DFT results

PBE+D3 run on CrBr3 (space group R-3) (remark: D3 may have made this false; the highest polar mode's) finished: TO phonon at Γ = 295 cm⁻¹
DFT-r2SCAN run on spinel HgCr2S4 (remark: the highest polar mode's) finished: TO phonon at Γ = 358 cm⁻¹
revPBE+D3 run on Ca12Al14O33 (space group I-4) (remark: the highest polar mode's) finished: TO phonon at Γ = 910 cm⁻¹
RPBE run on 2H-SnS2 (space group P-3m1) (remark: it relaxed far from the starting structure; the highest polar mode's) finished: TO phonon at Γ = 330 cm⁻¹
r2SCAN+D4 run on CdSiP2 (space group I-42d) (remark: the highest polar mode's) finished: TO phonon at Γ = 485 cm⁻¹
AM05 run on MgO (space group Fm-3m) finished: TO phonon at Γ = 381 cm⁻¹ [expt.: zone-centre TO phonon = 401 cm⁻¹ (295 K, from oscillator fit to reflectance, infrared reflectance)]
HSE06+D3 run on rock-salt KI finished: TO phonon at Γ = 115 cm⁻¹ [expt.: zone-centre TO phonon = 101 cm⁻¹ (table mostly at 300 K)]
DFT-r2SCAN run on 1T-ZrS2 (space group P-3m1) (remark: the highest polar mode's) finished: TO phonon at Γ = 327 cm⁻¹
AM05 run on zinc-blende ZnS finished: TO phonon at Γ = 273 cm⁻¹ [expt.: zone-centre TO phonon = 274 cm⁻¹ (zincblende)]
PET-MAD, harmonic, on a structure that the potential relaxed and DFT didn't run on rock-salt AgF finished: TO phonon at Γ = 203 cm⁻¹ [expt.: zone-centre TO phonon = 5.1 THz (NaCl structure)]
PBE+D3 run on rock-salt PbS finished: TO phonon at Γ = 73.2 cm⁻¹ [expt.: zone-centre TO phonon = 64.9 cm⁻¹ (infrared absorption maximum)]
PBE+D3 run on spinel ZnFe2O4 (space group Fd-3m) (remark: the highest polar mode's) finished: TO phonon at Γ = 480 cm⁻¹